Calculated properties

When Mo substituting for Cu at the (112)[1-10] symmetric tilt grain boundary in θ-CuAl2 (substituting for Cu 1.5 Å from the boundary plane, one solute atom per 0.83 nm²) is calculated with r²SCAN (remark: not checked against measurements), the E$_{seg}$ vs. substitutional solute in bulk CuAl$_{2}$ (E$_{seg}$ < 0: segregation favored) is -0.92 eV.
We ran r²SCAN on Si on the Cu site at the metastable θ-CuAl$_{2}$(001) (Al-terminated)‖WC-type TaN(0001) (N-terminated) coincidence interface (solute at an Cu site, 2.7 Å from the interface plane, 1.08 nm² of interface per solute atom, matching 3:15 surface unit cells, rotated 15°, TaN at 0.1% and -3.7% strain) (remark: not checked against measurements; an idealized interface, with no sites tried inside the TaN; the clean interface may be only metastable; a lower structure may exist) and found that its E$_{seg}$ vs. substitutional solute in bulk CuAl$_{2}$ (E$_{seg}$ < 0: segregation favored) is -0.47 eV.
When Co substituting for Al at the coincidence interface of Al-terminated θ-CuAl2(001) with TiN(001) (one solute atom per 0.72 nm², matched at 1:4 surface cells, rotated by 0°, TiN strained by 0.3% and 0.3%) is calculated with RPBE (remark: not checked against measurements; an idealized interface, with no sites tried inside the TiN), the minimum segregation energy over all sites, relative to a substitutional site in bulk CuAl$_{2}$ (negative if bound) is -0.91 eV.
We ran r²SCAN on Mo substituting for Cu at the coincidence interface of Al-terminated θ-CuAl$_{2}$(001) with O-terminated α-quartz SiO$_{2}$(0001) (solute coverage 1 atom per 1.08 nm², 3:5 coincidence cell, 15° rotation, SiO$_{2}$ strained 3.5% and -0.4%) (remark: not checked against measurements; an idealized interface, with no sites tried inside the SiO2; the partner has distorted) and found that its minimum segregation energy over all sites, relative to a substitutional site in bulk CuAl$_{2}$ (negative if bound) is -1.22 eV.